Calculated properties

4H-SiC (P63mc, No. 186), Sc(Si)-Cl(C), 4H polytype, charge +1, spin 1/2, on the quasi-cubic site of C and the quasi-cubic site of Si, about Cs symmetry, nucleus: C with 4 Si at 1.87 to 1.89 Å, 3.1 Å from the atom with the most spin; DD-PBE0 on HSE06 geometries; ¹³C Fermi contact term a 29.5 MHz; ¹³C anisotropic hyperfine parameter b (A∥ = a + 2b) 1.42 MHz; atomic spin population (Voronoi partitioning) 0.027 electrons
diamond (C), V(C)-Ge(C), charge -1, spin 1/2, about C2h symmetry, nucleus: C with 4 C at 1.53 to 1.56 Å, 1.53 Å from the atom with the most spin, mean of 4 alike; HSE06; ¹³C Fermi contact term a -6.89 MHz; ¹³C anisotropic hyperfine parameter b (A∥ = a + 2b) 0.52 MHz; atomic spin population (Voronoi partitioning) -0.001 electrons; PAW-sphere s spin population of the atom -0.001 electrons; Np↑ − Np↓ in the atom's PAW sphere -0.003 electrons